Computed values

We ran SCAN+rVV10 on Sc3InN4 [#215] and found that its ΔH_mix relative to InN (F-43m) and ScN (F-43m) is -1.369 meV/atom.